NiSi2 (Fm-3m), Ru substituting for Si, 1 in 16 by MACE-MPA-0 (machine-learned potential) -> energy of substitution 0.18 eV